Relaxed structures from a DFT study of these cases:
- an O vacancy with added H near the interface of amorphous HfO2 on monolayer WS2
- an O vacancy near the interface of amorphous HfO2 on monolayer WS2

They can include metastable forms and reference structures, such as a clean host or a free molecule. Learned potentials proposed many of the starting structures, and made any amorphous part.

A periodic cell (H9Hf46O95S32W16, charge +3), relaxed in r2SCAN+rVV10:
198
Lattice="12.6808 0 0 0 10.9819 0 0 0 19.6542" pbc="T T T"
S 7.734 1.473 1.506
S 10.949 1.478 1.528
S 6.15 4.209 1.536
S 9.348 4.193 1.511
S 12.54 4.199 1.528
S 10.938 6.94 1.472
S 1.439 6.958 1.522
S 7.734 6.954 1.492
S 3.02 9.727 1.534
S 6.155 9.727 1.54
S 9.348 9.727 1.487
S 12.548 9.728 1.484
S 1.435 1.48 1.558
S 4.573 1.484 1.558
S 3.003 4.215 1.585
S 4.565 6.976 1.563
W 9.334 6.044 3.042
W 10.953 8.786 3.017
W 12.525 0.548 3.096
W 3.004 0.558 3.125
W 6.169 0.562 3.106
W 9.333 0.563 3.056
W 1.42 3.3 3.138
W 4.591 3.304 3.135
W 7.754 3.301 3.076
W 10.934 3.31 3.09
W 6.172 6.049 3.092
W 12.521 6.045 3.066
W 3.003 6.053 3.128
W 1.427 8.793 3.074
W 4.591 8.802 3.112
W 7.754 8.787 3.053
S 7.765 1.477 4.647
S 10.9 1.464 4.633
S 9.337 4.233 4.635
S 7.772 6.97 4.624
S 10.908 6.96 4.582
S 9.363 9.678 4.563
S 12.515 9.684 4.605
S 1.407 1.458 4.695
S 4.592 1.467 4.692
S 3.009 4.229 4.715
S 6.196 4.227 4.665
S 12.501 4.241 4.662
S 1.402 6.972 4.657
S 4.606 6.969 4.674
S 2.996 9.695 4.669
S 6.198 9.703 4.663
H 11.349 8.053 6.614
H 8.897 9.999 6.687
H 8.813 3.45 7.141
O 12.094 7.944 7.219
O 11.878 10.822 7.194
H 6.182 5.42 7.39
O 9.074 10.657 7.371
Hf 10.536 1.171 7.458
O 11.788 2.705 7.478
O 6.671 6.248 7.532
O 3.399 6.53 7.617
H 11.185 4.103 7.695
O 8.785 2.856 7.913
O 5.201 3.895 7.864
O 4.268 9.817 7.866
O 1.9 9.88 7.939
O 1.181 4.826 8.019
O 2.589 2.625 8.14
O 5.106 1.124 8.241
Hf 3.41 4.652 8.202
O 10.898 4.949 8.173
Hf 12.546 6.245 8.311
Hf 3.075 0.579 8.377
O 7.512 8.894 8.548
Hf 12.667 9.606 8.517
Hf 3.188 8.224 8.572
Hf 6.528 2.614 8.665
Hf 0.632 2.892 8.748
Hf 5.988 10.216 8.797
O 1.139 7.686 8.972
O 7.458 0.682 9.223
O 0.889 0.965 9.266
Hf 7.109 6.934 9.271
O 10.442 0.657 9.375
O 9.089 6.348 9.437
Hf 9.088 9.965 9.428
O 5.175 7.908 9.501
O 10.717 8.791 9.469
O 7.379 4.431 9.614
Hf 9.461 4.334 9.699
O 3.606 5.114 10.157
O 3.171 0.22 10.297
O 11.253 3.156 10.345
O 12.185 6.333 10.281
O 5.925 2.501 10.541
O 0.468 9.683 10.513
O 1.047 3.612 10.56
O 2.953 8.149 10.665
O 5.802 10.479 10.735
O 8.632 2.687 10.918
O 8.437 8.475 10.886
Hf 10.15 7.264 10.979
O 6.372 6.176 11.127
Hf 10.332 1.555 11.25
Hf 0.828 7.811 11.183
Hf 1.182 0.502 11.278
Hf 4.479 6.864 11.261
O 8.887 10.924 11.285
Hf 7.086 1.012 11.419
O 10.258 5.221 11.408
Hf 6.735 4.13 11.641
Hf 2.792 3.955 11.748
Hf 12.223 4.596 11.727
Hf 4.071 10.172 11.873
O 1.45 5.541 12.005
O 11.64 8.074 12.097
O 12.061 0.798 12.177
O 2.06 2.101 12.343
O 4.833 4.142 12.408
O 5.113 8.495 12.431
O 2.145 10.254 12.528
Hf 8.258 9.248 12.791
O 4.659 0.629 12.961
O 6.917 2.393 13.004
O 8.159 4.665 13.03
O 9.285 7.339 13.011
O 1.49 7.903 13.036
O 3.705 6.463 13.126
O 9.816 1.707 13.226
O 7.147 10.835 13.177
O 12.378 3.497 13.363
O 9.979 9.786 13.482
O 12.181 6.086 13.702
O 2.695 4.087 13.782
Hf 11.144 0.364 14.145
Hf 1.734 6.104 14.076
Hf 11.051 7.912 14.099
O 6.003 5.905 14.224
Hf 1.358 2.506 14.282
Hf 8.55 3.01 14.289
Hf 4.987 7.687 14.338
Hf 8.043 6.262 14.421
O 7.15 8.275 14.364
Hf 1.602 9.444 14.421
Hf 5.924 0.878 14.479
Hf 4.621 4.463 14.546
O 12.245 9.593 14.494
O 1.76 0.497 14.767
O 3.547 9.049 14.859
O 4.751 2.456 15.154
O 9.993 6.152 15.164
Hf 11.554 4.764 15.269
O 12.441 1.703 15.381
O 0.92 4.547 15.417
O 1.279 7.546 15.415
O 7.528 1.781 15.529
O 10.204 3.229 15.457
O 7.815 4.506 15.524
O 3.437 5.888 15.511
O 5.689 10.294 15.671
O 10.167 0.515 15.81
O 9.96 8.681 15.869
O 2.252 2.568 16.19
O 5.24 7.786 16.363
O 11.967 6.501 16.495
O 7.846 6.916 16.479
O 5.272 4.476 16.619
Hf 7.055 8.87 16.61
O 1.632 9.631 16.696
Hf 1.278 0.671 16.812
Hf 3.892 9.477 16.88
Hf 11.214 2.048 17.082
Hf 10.146 7.094 17.146
O 8.07 10.507 17.116
Hf 4.229 2.418 17.15
O 11.795 4.044 17.233
Hf 0.8 7.711 17.321
O 12.048 0.085 17.435
O 3.337 0.498 17.367
Hf 1.206 3.964 17.384
Hf 7.202 5.05 17.353
Hf 10.234 10.155 17.376
Hf 7.745 1.531 17.515
Hf 3.792 5.973 17.506
O 3.063 7.889 17.841
O 5.809 1.539 17.94
O 1.616 5.908 17.909
O 11.577 8.444 17.975
O 0.523 2.174 18.072
O 7.84 3.413 18.139
O 3.247 3.977 18.09
O 9.731 1.222 18.213
O 5.651 9.408 18.159
O 9.14 5.65 18.258
O 8.913 8.507 18.253
O 5.672 6.069 18.531
H 5.837 10.266 18.57
H 9.52 4.875 18.691
H 5.84 6.838 19.089
H 8.784 8.34 19.193

A periodic cell (H9Hf46O95S32W16, charge +2, net moment 1 μB), relaxed in r2SCAN+rVV10:
198
Lattice="12.6808 0 0 0 10.9819 0 0 0 19.6542" pbc="T T T"
S 7.771 1.45 1.512
S 10.983 1.453 1.544
S 6.187 4.191 1.532
S 9.387 4.173 1.517
S 12.57 4.18 1.537
S 1.468 6.938 1.527
S 7.772 6.937 1.498
S 10.973 6.923 1.484
S 3.049 9.708 1.542
S 6.19 9.705 1.545
S 9.383 9.709 1.501
S 12.577 9.707 1.501
S 1.462 1.456 1.562
S 4.602 1.459 1.558
S 3.033 4.193 1.579
S 4.597 6.962 1.566
W 10.982 8.766 3.035
W 3.033 0.541 3.133
W 6.201 0.543 3.108
W 9.366 0.542 3.072
W 12.56 0.528 3.112
W 1.454 3.277 3.14
W 4.625 3.283 3.127
W 7.788 3.282 3.077
W 10.968 3.287 3.101
W 3.036 6.031 3.125
W 6.205 6.03 3.09
W 9.369 6.024 3.05
W 12.555 6.025 3.078
W 1.46 8.771 3.083
W 4.623 8.784 3.118
W 7.787 8.768 3.063
S 9.368 4.212 4.641
S 7.802 6.947 4.629
S 10.941 6.942 4.595
S 9.391 9.659 4.582
S 12.549 9.653 4.625
S 1.444 1.443 4.706
S 10.934 1.444 4.657
S 4.625 1.453 4.694
S 7.792 1.461 4.652
S 3.051 4.203 4.705
S 6.228 4.208 4.66
S 12.536 4.219 4.669
S 1.442 6.949 4.664
S 4.638 6.947 4.674
S 3.029 9.676 4.677
S 6.229 9.686 4.669
H 8.948 10.122 6.674
H 11.259 7.419 6.892
H 8.9 3.425 7.176
O 11.889 10.722 7.278
H 6.278 5.423 7.393
O 12.091 7.506 7.378
O 9.104 10.777 7.366
Hf 10.647 1.192 7.542
O 11.941 2.691 7.498
O 1.552 4.711 7.619
O 6.658 6.298 7.574
O 3.578 6.618 7.622
O 5.281 3.858 7.78
H 11.231 4.077 7.795
O 4.256 9.81 7.842
O 8.886 2.841 7.955
O 1.869 9.777 7.997
O 10.936 4.931 8.234
O 5.071 1.108 8.28
Hf 3.586 4.745 8.26
Hf 3.066 0.491 8.412
Hf 12.593 9.305 8.394
Hf 0.958 2.904 8.528
O 7.519 8.957 8.495
Hf 0.143 5.89 8.555
Hf 3.234 8.221 8.64
Hf 6.532 2.579 8.681
Hf 5.941 10.192 8.857
O 1.269 7.492 9.052
O 7.429 0.673 9.241
O 1.048 1.072 9.245
Hf 7.165 7.017 9.283
O 10.413 0.717 9.435
O 9.096 6.375 9.419
O 10.662 8.841 9.402
Hf 9.053 10.039 9.414
O 2.901 3.108 9.486
O 7.39 4.411 9.595
O 5.247 8.065 9.566
Hf 9.466 4.35 9.716
O 0.499 4.285 9.893
O 3.678 5.463 10.163
O 3.134 0.14 10.341
O 0.391 9.685 10.341
O 12.126 6.525 10.404
O 5.889 2.524 10.541
O 11.076 3.182 10.58
O 3.002 8.248 10.756
O 5.737 10.55 10.789
O 8.402 8.509 10.852
O 8.525 2.673 10.983
Hf 10.163 7.339 10.957
O 6.444 6.215 11.118
Hf 1.112 0.475 11.203
Hf 0.814 7.922 11.19
Hf 10.271 1.546 11.337
Hf 4.556 6.944 11.31
O 8.823 10.921 11.311
Hf 7.048 1.046 11.447
O 10.197 5.322 11.41
Hf 2.923 3.931 11.475
Hf 6.768 4.149 11.609
Hf 12.132 4.667 11.708
Hf 4.013 10.154 11.914
O 1.482 5.358 11.952
O 1.75 2.267 12.055
O 11.596 8.233 12.13
O 12.002 0.726 12.19
O 4.828 4.214 12.303
O 5.199 8.565 12.487
O 2.017 10.2 12.476
Hf 8.211 9.26 12.783
O 6.825 2.413 13.044
O 8.157 4.65 13.042
O 9.24 7.363 12.997
O 1.457 7.841 13.029
O 4.506 0.621 13.062
O 3.708 6.528 13.136
O 7.086 10.847 13.188
O 9.761 1.671 13.299
O 12.255 3.512 13.362
O 9.911 9.796 13.527
O 12.132 6.082 13.591
O 2.757 3.971 13.671
Hf 1.768 6.034 13.994
Hf 11.012 7.901 14.093
Hf 11.132 0.331 14.164
Hf 1.293 2.551 14.157
O 5.979 5.91 14.188
Hf 8.496 2.995 14.315
Hf 8.013 6.258 14.409
Hf 4.996 7.712 14.351
O 7.144 8.281 14.399
Hf 1.568 9.411 14.394
Hf 5.872 0.856 14.49
Hf 4.611 4.424 14.494
O 12.21 9.552 14.554
O 1.673 0.511 14.659
O 3.536 9.087 14.815
O 9.95 6.124 15.132
O 4.756 2.46 15.164
Hf 11.524 4.745 15.175
O 0.903 4.528 15.307
O 12.404 1.734 15.359
O 1.361 7.496 15.369
O 10.15 3.237 15.475
O 7.758 4.499 15.523
O 3.399 5.784 15.478
O 7.489 1.756 15.556
O 5.676 10.264 15.691
O 10.141 0.509 15.826
O 9.884 8.675 15.882
O 2.228 2.565 16.109
O 11.946 6.575 16.323
O 5.202 7.759 16.368
O 7.816 6.898 16.485
O 5.249 4.477 16.613
Hf 7.049 8.857 16.627
O 1.61 9.64 16.628
Hf 1.243 0.693 16.724
Hf 3.864 9.481 16.854
Hf 11.185 2.067 17.061
Hf 4.196 2.424 17.131
Hf 10.133 7.078 17.115
O 11.79 4.088 17.16
Hf 0.791 7.707 17.241
O 8.046 10.494 17.169
O 3.302 0.5 17.309
Hf 1.191 3.96 17.296
O 12.037 0.089 17.41
Hf 7.168 5.042 17.355
Hf 10.221 10.151 17.381
Hf 7.713 1.523 17.536
Hf 3.767 5.963 17.462
O 1.574 5.903 17.837
O 3.026 7.887 17.803
O 5.768 1.546 17.942
O 11.568 8.414 17.944
O 0.5 2.192 18.013
O 3.203 3.975 18.061
O 9.719 1.233 18.214
O 7.813 3.408 18.15
O 9.132 5.638 18.243
O 5.612 9.38 18.163
O 8.911 8.478 18.262
O 5.63 6.056 18.527
H 5.805 10.228 18.592
H 9.506 4.862 18.678
H 5.782 6.831 19.083
H 8.788 8.276 19.196

A periodic cell (H9Hf46O95S32W16, charge +2, net moment 1 μB), relaxed in r2SCAN+rVV10:
198
Lattice="12.6808 0 0 0 10.9819 0 0 0 19.6542" pbc="T T T"
S 7.819 1.481 1.512
S 11.031 1.485 1.542
S 6.236 4.223 1.532
S 9.438 4.203 1.519
S 12.619 4.208 1.538
S 1.516 6.969 1.526
S 7.821 6.97 1.503
S 11.02 6.951 1.483
S 3.099 9.742 1.542
S 6.241 9.738 1.546
S 9.431 9.739 1.498
S 12.626 9.738 1.497
S 1.511 1.49 1.561
S 4.652 1.492 1.561
S 3.082 4.227 1.582
S 4.643 7 1.568
W 11.031 8.797 3.031
W 3.078 0.573 3.133
W 6.252 0.575 3.109
W 9.416 0.573 3.071
W 12.608 0.559 3.11
W 1.502 3.308 3.143
W 4.674 3.318 3.128
W 7.84 3.313 3.075
W 11.019 3.316 3.104
W 3.082 6.066 3.126
W 6.251 6.064 3.087
W 9.418 6.053 3.053
W 12.604 6.054 3.077
W 1.508 8.802 3.081
W 4.671 8.821 3.12
W 7.836 8.803 3.067
S 9.419 4.239 4.643
S 7.848 6.977 4.633
S 10.992 6.974 4.592
S 9.445 9.691 4.58
S 12.598 9.684 4.622
S 1.491 1.473 4.708
S 4.672 1.485 4.692
S 7.844 1.492 4.653
S 10.982 1.469 4.659
S 3.099 4.239 4.708
S 6.283 4.246 4.653
S 12.585 4.25 4.674
S 1.487 6.981 4.662
S 4.685 6.982 4.673
S 3.073 9.71 4.679
S 6.277 9.72 4.671
H 9.015 10.123 6.672
H 11.323 7.385 6.855
H 4.774 2.792 7.12
H 8.993 3.331 7.153
O 11.88 10.637 7.274
O 12.112 2.553 7.44
O 12.137 7.471 7.371
O 9.128 10.77 7.38
O 5.22 3.551 7.538
H 6.339 5.338 7.464
O 3.377 6.765 7.496
Hf 10.734 1.183 7.565
O 1.629 4.761 7.664
O 4.23 9.768 7.87
O 8.955 2.772 7.95
O 5.885 6.012 7.984
O 1.85 9.776 8.039
Hf 3.674 4.946 8.183
O 5.108 1.053 8.264
Hf 3.064 0.456 8.421
O 11.016 4.956 8.415
Hf 12.579 9.255 8.434
Hf 1.04 2.938 8.49
O 7.478 8.902 8.462
Hf 0.075 5.844 8.583
Hf 6.657 2.444 8.747
Hf 3.162 8.224 8.722
Hf 5.91 10.129 8.886
O 1.212 7.521 9.129
O 7.444 0.618 9.241
O 1.141 1.118 9.273
Hf 7.062 7.005 9.335
O 3.037 3.207 9.4
O 8.968 6.362 9.377
O 10.634 8.782 9.397
Hf 9.044 10.004 9.395
O 10.44 0.663 9.454
O 7.363 4.319 9.516
Hf 9.545 4.351 9.621
O 5.213 8.085 9.628
O 0.645 4.212 10.012
O 3.574 5.638 10.047
O 3.161 0.095 10.344
O 0.363 9.698 10.378
O 5.879 2.471 10.54
O 12.11 6.497 10.452
O 11.077 3.172 10.598
O 8.342 8.48 10.83
O 5.76 10.534 10.82
Hf 10.116 7.308 10.937
O 2.989 8.232 10.872
O 8.486 2.601 10.953
O 6.453 6.212 11.12
Hf 1.112 0.475 11.215
Hf 0.778 7.908 11.229
Hf 10.259 1.53 11.323
Hf 2.778 3.991 11.346
O 8.807 10.877 11.307
O 10.152 5.307 11.374
Hf 4.521 6.867 11.406
Hf 7.047 1.026 11.504
Hf 6.743 4.134 11.558
Hf 12.107 4.674 11.704
Hf 4.008 10.1 11.912
O 1.746 2.293 12.028
O 1.455 5.481 11.962
O 4.746 4.408 12.134
O 11.528 8.231 12.115
O 11.998 0.742 12.205
O 5.236 8.534 12.487
O 2.023 10.232 12.506
Hf 8.186 9.255 12.775
O 6.753 2.449 13.037
O 8.108 4.652 13.019
O 9.2 7.362 12.983
O 4.516 0.567 13.071
O 1.389 7.88 13.082
O 3.672 6.592 13.243
O 7.116 10.873 13.247
O 9.723 1.669 13.284
O 12.25 3.535 13.364
O 9.883 9.797 13.53
O 2.731 4.005 13.617
O 12.093 6.099 13.606
Hf 1.728 6.06 14.022
Hf 1.286 2.576 14.147
Hf 10.978 7.922 14.081
Hf 11.106 0.343 14.163
O 5.944 5.94 14.185
Hf 8.468 3.006 14.297
Hf 7.988 6.26 14.402
Hf 5.012 7.776 14.387
O 7.146 8.294 14.425
Hf 1.547 9.439 14.419
Hf 5.835 0.857 14.511
Hf 4.559 4.465 14.468
O 12.182 9.569 14.557
O 1.663 0.537 14.67
O 3.512 9.1 14.839
O 4.724 2.491 15.131
O 9.926 6.149 15.133
Hf 11.495 4.76 15.181
O 0.875 4.537 15.308
O 12.385 1.75 15.352
O 1.343 7.513 15.409
O 7.468 1.772 15.544
O 10.123 3.251 15.457
O 7.74 4.51 15.511
O 3.329 5.721 15.524
O 5.655 10.235 15.685
O 10.119 0.526 15.828
O 9.861 8.692 15.891
O 2.215 2.594 16.104
O 11.923 6.569 16.362
O 5.178 7.753 16.405
O 7.794 6.901 16.489
O 5.229 4.485 16.601
Hf 1.23 0.717 16.727
Hf 7.04 8.863 16.655
O 1.588 9.661 16.652
Hf 3.838 9.492 16.878
Hf 11.169 2.077 17.055
Hf 4.18 2.46 17.11
Hf 10.107 7.093 17.118
O 11.767 4.09 17.16
O 8.026 10.511 17.172
O 3.292 0.522 17.3
Hf 1.172 3.98 17.297
Hf 7.146 5.049 17.347
Hf 0.765 7.718 17.269
O 12.019 0.108 17.41
Hf 10.204 10.166 17.384
Hf 7.703 1.541 17.52
Hf 3.744 5.971 17.479
O 3.001 7.898 17.827
O 5.753 1.558 17.906
O 1.549 5.913 17.87
O 0.489 2.21 18.014
O 11.534 8.437 17.955
O 7.798 3.42 18.15
O 3.186 3.984 18.075
O 9.703 1.249 18.215
O 9.11 5.649 18.247
O 5.591 9.415 18.176
O 8.869 8.491 18.266
O 5.614 6.035 18.542
H 5.782 10.278 18.575
H 9.487 4.87 18.672
H 5.769 6.797 19.115
H 8.742 8.276 19.197

A periodic cell (H9Hf46O95S32W16, charge +2, net moment 1 μB), relaxed in r2SCAN+rVV10:
198
Lattice="12.6808 0 0 0 10.9819 0 0 0 19.6542" pbc="T T T"
S 7.705 1.405 1.527
S 6.118 4.144 1.538
S 9.322 4.128 1.532
S 1.394 6.902 1.549
S 7.705 6.894 1.504
S 10.906 6.885 1.504
S 9.316 9.667 1.523
S 12.504 9.667 1.535
S 1.388 1.412 1.584
S 4.53 1.412 1.57
S 10.917 1.409 1.572
S 2.958 4.148 1.591
S 12.499 4.137 1.558
S 4.523 6.917 1.57
S 2.969 9.663 1.563
S 6.116 9.662 1.555
W 6.13 0.499 3.12
W 9.295 0.5 3.095
W 12.491 0.487 3.142
W 4.555 3.239 3.135
W 7.718 3.238 3.088
W 10.901 3.245 3.124
W 2.965 5.988 3.136
W 6.134 5.986 3.093
W 9.298 5.982 3.062
W 12.485 5.982 3.099
W 1.386 8.729 3.115
W 4.551 8.739 3.128
W 7.712 8.723 3.072
W 10.909 8.722 3.062
W 2.962 0.497 3.151
W 1.383 3.233 3.159
S 7.728 6.902 4.636
S 10.866 6.894 4.614
S 9.307 9.611 4.596
S 1.381 1.403 4.73
S 4.556 1.411 4.707
S 7.718 1.419 4.67
S 10.862 1.4 4.684
S 2.986 4.161 4.716
S 6.157 4.167 4.665
S 9.294 4.172 4.654
S 12.468 4.178 4.691
S 1.376 6.901 4.684
S 4.571 6.901 4.68
S 2.964 9.633 4.698
S 6.156 9.64 4.679
S 12.469 9.615 4.666
H 9.006 10.085 6.674
H 11.207 7.372 6.905
H 8.992 3.463 7.159
O 12.066 7.484 7.337
O 12.06 2.599 7.425
H 6.301 5.447 7.395
O 9.272 10.708 7.361
Hf 10.63 1.296 7.561
O 1.559 4.761 7.598
O 6.67 6.327 7.571
O 3.597 6.656 7.62
O 12.057 10.876 7.554
O 5.302 3.891 7.784
O 4.275 9.846 7.841
O 8.937 2.841 7.908
O 1.889 9.825 8.021
Hf 3.603 4.786 8.241
O 5.117 1.134 8.255
Hf 3.139 0.548 8.396
O 11 4.983 8.387
Hf 12.611 9.213 8.407
H 0.326 0.615 8.534
Hf 0.977 3.027 8.469
O 7.554 8.989 8.489
Hf 0.046 5.876 8.567
Hf 3.225 8.259 8.639
Hf 6.584 2.625 8.667
Hf 5.974 10.216 8.841
O 1.258 7.533 9.04
O 7.469 0.688 9.211
O 0.971 1.082 9.186
Hf 7.179 7.053 9.277
O 2.914 3.052 9.416
O 9.09 6.432 9.45
O 10.7 8.854 9.41
Hf 9.091 10.065 9.42
O 10.382 0.794 9.451
O 7.449 4.407 9.564
O 5.258 8.097 9.568
Hf 9.576 4.411 9.666
O 0.585 4.289 9.945
O 3.666 5.462 10.147
O 3.097 0.205 10.337
O 0.404 9.714 10.332
O 5.917 2.544 10.517
O 12.168 6.556 10.45
O 11.119 3.206 10.623
O 3.014 8.269 10.755
O 5.732 10.6 10.762
O 8.425 8.546 10.86
O 8.53 2.67 11.014
Hf 10.183 7.359 10.977
O 6.451 6.223 11.091
Hf 0.839 7.951 11.203
Hf 1.11 0.468 11.254
Hf 4.566 6.946 11.305
O 8.843 10.939 11.323
Hf 7.076 1.075 11.439
Hf 10.275 1.587 11.359
O 10.228 5.351 11.417
Hf 2.913 3.939 11.456
Hf 6.806 4.167 11.577
Hf 12.161 4.694 11.725
Hf 4.03 10.174 11.879
O 1.746 2.277 12.038
O 1.514 5.386 11.976
O 11.62 8.273 12.147
O 12.011 0.733 12.213
O 4.839 4.244 12.267
O 5.205 8.584 12.466
O 2.02 10.206 12.476
Hf 8.235 9.289 12.785
O 6.822 2.43 13.042
O 8.168 4.669 13.039
O 9.261 7.386 13.001
O 1.482 7.858 13.044
O 4.486 0.61 13.073
O 3.734 6.549 13.143
O 7.08 10.862 13.169
O 9.776 1.685 13.326
O 12.274 3.531 13.38
O 9.926 9.818 13.548
O 12.152 6.103 13.605
O 2.778 3.972 13.652
Hf 1.791 6.049 14.006
Hf 11.031 7.921 14.103
Hf 11.146 0.347 14.185
Hf 1.307 2.569 14.166
O 5.997 5.936 14.184
Hf 8.505 3.013 14.315
Hf 5.024 7.744 14.342
Hf 8.032 6.275 14.407
O 7.163 8.302 14.395
Hf 1.584 9.42 14.414
Hf 5.876 0.871 14.478
Hf 4.632 4.443 14.47
O 12.227 9.567 14.575
O 1.68 0.524 14.658
O 3.55 9.098 14.824
O 9.968 6.143 15.137
O 4.769 2.481 15.152
Hf 11.539 4.759 15.185
O 0.924 4.54 15.313
O 12.42 1.753 15.373
O 1.375 7.508 15.383
O 7.498 1.767 15.549
O 10.158 3.258 15.486
O 7.773 4.519 15.521
O 3.41 5.778 15.476
O 5.696 10.275 15.682
O 10.153 0.53 15.845
O 9.902 8.693 15.895
O 2.244 2.578 16.11
O 11.962 6.583 16.342
O 5.22 7.772 16.363
O 7.834 6.915 16.484
O 5.269 4.492 16.606
Hf 7.067 8.873 16.625
O 1.625 9.654 16.638
Hf 1.259 0.709 16.731
Hf 3.883 9.494 16.857
Hf 11.199 2.084 17.074
Hf 4.217 2.444 17.122
Hf 10.148 7.093 17.124
O 11.811 4.1 17.168
O 8.062 10.508 17.177
O 3.322 0.515 17.303
Hf 1.212 3.974 17.302
Hf 0.807 7.718 17.255
O 12.053 0.106 17.422
Hf 7.183 5.059 17.354
Hf 10.237 10.166 17.394
Hf 7.729 1.539 17.529
Hf 3.787 5.975 17.458
O 1.595 5.915 17.846
O 3.046 7.899 17.803
O 5.784 1.559 17.936
O 0.523 2.207 18.022
O 11.584 8.428 17.956
O 7.824 3.422 18.147
O 3.226 3.988 18.061
O 9.731 1.251 18.227
O 9.145 5.651 18.248
O 5.632 9.399 18.159
O 8.927 8.491 18.27
O 5.646 6.071 18.529
H 5.824 10.249 18.583
H 9.516 4.872 18.681
H 5.8 6.845 19.084
H 8.804 8.298 19.206
